Computed values

When ScAsSe in Pnma is calculated with r²SCAN, the shear modulus is 51 GPa and the E-modulus is 128 GPa. When Ba3La4O9 in Cc is calculated with r²SCAN, the shear modulus is 37 GPa and the E-modulus is 98 GPa. When Ac2OsO6 in P21/c is calculated with r²SCAN+rVV10, the shear modulus is 35 GPa and the E-modulus is 92 GPa. When ZnRu2O6 in P42/mnm is calculated with r²SCAN, the shear modulus is 78 GPa and the E-modulus is 208 GPa. We ran r²SCAN on Mn2Pd6Cu in P42/mnm and found that its shear modulus is 56 GPa and its E-modulus is 150 GPa. When Ru3Rh4 in I4/mmm is calculated with r²SCAN, the shear modulus is 187 GPa and the E-modulus is 466 GPa. When AgIn16Ga15Sb32 in I-4m2 is calculated with r²SCAN+rVV10, the shear modulus is 22 GPa and the E-modulus is 57 GPa. When LiLa3Ge3 in Cmcm is calculated with r²SCAN, the shear modulus is 31 GPa and the E-modulus is 79 GPa. We ran r²SCAN+rVV10 on HgInAlS4 in I-4 and found that its shear modulus is 18 GPa and its E-modulus is 46 GPa. We ran r²SCAN on HfGeAs in P4/nmm and found that its shear modulus is 72 GPa and its E-modulus is 181 GPa. When Rb5YO4 in Pmmn is calculated with r²SCAN, the shear modulus is 8 GPa and the E-modulus is 23 GPa. When Er2Fe3Si5 in P4/mnc is calculated with r²SCAN, the shear modulus is 109 GPa and the E-modulus is 260 GPa. We ran r²SCAN on Mn3Co4Al in I4/mmm and found that its shear modulus is 125 GPa and its E-modulus is 311 GPa. When Bi2TeSe6 in C2/m is calculated with r²SCAN+D4, the shear modulus is 8 GPa and the E-modulus is 23 GPa. When Sr3AlO in P4/mmm is calculated with r²SCAN, the shear modulus is 29 GPa and the E-modulus is 71 GPa. We ran r²SCAN on YGe5 in Cmcm and found that its shear modulus is 40 GPa and its E-modulus is 102 GPa. We ran PBEsol on Ta4C2N in R-3m and found that its shear modulus is 168 GPa and its E-modulus is 425 GPa. We ran r²SCAN+rVV10 on LaRhI in P-3m1 and found that its shear modulus is 14 GPa and its E-modulus is 38 GPa. We ran r²SCAN on CdRh2O4 in Fd-3m and found that its shear modulus is 44 GPa and its E-modulus is 122 GPa. When PbTi2O5 in Pmmn is calculated with r²SCAN+rVV10, the shear modulus is 38 GPa and the E-modulus is 93 GPa. When Fe2ScSe4 in P-1 is calculated with r²SCAN, the shear modulus is 27 GPa and the E-modulus is 68 GPa. We ran r²SCAN on DyEr3 in P63/mmc and found that its shear modulus is 31 GPa and its E-modulus is 76 GPa. When Ru2Ir in Cmcm is calculated with r²SCAN+rVV10, the shear modulus is 203 GPa and the E-modulus is 513 GPa. We ran r²SCAN+rVV10 on Y2CuS in Cmcm and found that its shear modulus is 40 GPa and its E-modulus is 105 GPa. When Y3ZnSi2 in Pnma is calculated with r²SCAN, the shear modulus is 53 GPa and the E-modulus is 129 GPa. We ran r²SCAN+rVV10 on Cs2Se2 in Pbam and found that its shear modulus is 10 GPa and its E-modulus is 26 GPa. We ran r²SCAN+rVV10 on LaPd2GeSb in P4/nmm and found that its shear modulus is 38 GPa and its E-modulus is 104 GPa. We ran r²SCAN on Cs2KZrOF5 in I4mm and found that its shear modulus is 18 GPa and its E-modulus is 46 GPa. When Hf2CSe MAX phase is calculated with r²SCAN, the shear modulus is 119 GPa and the E-modulus is 289 GPa. When HfW2N in P4/nmm is calculated with r²SCAN, the shear modulus is 146 GPa and the E-modulus is 375 GPa. We ran r²SCAN on C14 YMg2 in P63/mmc and found that its shear modulus is 27 GPa and its E-modulus is 67 GPa. When BiAlO2 in P63/mmc is calculated with r²SCAN, the shear modulus is 48 GPa and the E-modulus is 130 GPa.